DFT results

1. aminated m-HfO2(001) with 3.8 bridging NH2/nm² and 3.8 bridging OH/nm², reaction O-H* + HfCl4 → O-HfCl3* + HCl at a full inhibitor layer of aniline (bound by aniline + NH2* → C6H6N* + NH3; 3.8 per nm²), less one molecule per cell,, 1.06 nm² surface unit cell, gas-phase pressure of 10 Pa: transition-state theory on r2SCAN+rVV10 (remark: not checked against measurements; from a constrained structure, not a true saddle; the products lie above the transition state; the slab has a lower form; with estimated vibrations) activation energy for reaction out of the adsorbed state from the Arrhenius equation at 250 °C 1.09 eV, log₁₀ of the Arrhenius prefactor for the surface reaction starting from the adsorbed state, in s⁻¹, at 250 °C 13.6, log10 of the first-order rate constant for reaction of the adsorbed species, in s⁻¹, at 250 °C 3.1, log10 of the reactive uptake coefficient at 250 °C 0.0
2. clean (10-10) facet of Ru, reaction MoCl5 → MoCl4* + Cl* at a full inhibitor layer of aniline (bound by aniline → C6H6N* + ½ H2; 3.3 per nm²), supercell area of 0.92 nm²: optB88-vdW//r2SCAN+rVV10 (remark: not checked against measurements; its electronic state is in doubt; r2SCAN+rVV10's magnetism here may be an artefact; the inhibitors move aside, over an unknown barrier) TS energy relative to separated reactants -0.85 eV, ΔETS = ETS(with inhibitor) − ETS(without inhibitor), best site on each surface 5.73 eV, reaction energy with the products still adsorbed, referenced to the separated reactants -0.86 eV
3. clean TiN(100), reaction Mo(MeCp)(CO)2(NO) → O* + C8H7MoNO2* (Mo(MeCp)(CO)2(NO) = dicarbonyl(methylcyclopentadienyl)(nitrosyl)molybdenum) at a full inhibitor layer of aniline (bound by aniline → C6H6N* + ½ H2; 4.5 per nm²), 1.78 nm² surface unit cell, gas-phase pressure of 10 Pa: transition-state theory on r2SCAN+rVV10 (remark: not checked against measurements; from a constrained structure, not a true saddle; its electronic state is in doubt; the final products' energy is unknown; with estimated vibrations) log10 of the site-normalised net rate (s⁻¹) at 150 °C, parallel reactions not considered -38.5, log10 of the site-normalised net rate (s⁻¹) at 250 °C, parallel reactions not considered -31.8, log10 of the site-normalised net rate (s⁻¹) at 350 °C, parallel reactions not considered -27.3
4. amorphous SiO2 with 4.1 OH per nm², reaction O-[C3H9Si]* + Y(MeCp)3 → O-Y(MeCp)2* + [C3H9Si]MeCp (Y(MeCp)3 = tris(methylcyclopentadienyl)yttrium) at a full inhibitor layer of (dimethylamino)trimethylsilane (bound by SiMe3(NMe2) + H* → SiC3H9* + C2H7N; 2.8 per nm²), 1.45 nm² cell: rev-vdW-DF2//r2SCAN+rVV10 (remark: not checked against measurements; one patch of a glass that a learned potential made; the slab has a lower form) E(separated products) − E(separated reactants) 0.72 eV
5. clean (110) facet of W, reaction C2H5S* + H2 → EtSH + H* at a full inhibitor layer of ethanethiol (bound by EtSH → C2H5S* + ½ H2; 6.1 per nm²), supercell area of 1.48 nm²: rev-vdW-DF2//r2SCAN+rVV10 (remark: r2SCAN+rVV10 missed its lab check on layers' densities and losses) E(separated products) − E(separated reactants) 1.52 eV
6. bare Cu(111), reaction SiC4H11* → C4H9* + SiH* + H* at a full inhibitor layer of butylsilane (bound by SiH3(nBu) → SiC4H11* + ½ H2; 6.1 per nm²), 1.48 nm² cell: r2SCAN+rVV10 (remark: a surface atom is also pulled from its site) dTS(Si–C) of the bond cleaved in the reaction 2.73 Å, TS imaginary frequency (lower bound) 110 1/cm, ZPVE contribution to the activation energy 0.00 eV